Calculated properties

| crystal | system | functional | remark | result |
|---|---|---|---|---|
| 2,2,6,6-tetramethyl-3,5-heptanedione (enol) adsorbed on amorphous SiO2 with 4.1 Si-CH3 per nm² | molecular adsorption, coverage 0.34 nm⁻² | HSE06-D3//r2SCAN+rVV10 | not checked against measurements; one small patch, and a learned potential made the glass; at best metastable, as a reacted form is lower in r2SCAN+rVV10 | adsorption energy (negative if bound) -0.79 eV |
| Mo(111) with adsorbed cyclo-C(CH$_2$CH$_3$)CH$_2$CH$_2$CH$_2$CH$_2$CH | - | rev-vdW-DF2 | this method missed its lab check | adsorption energy E$_{ads}$ (negative = bound) -1.47 eV; energy of formation from CH$_4$(g) and H$_2$(g) 4.87 eV |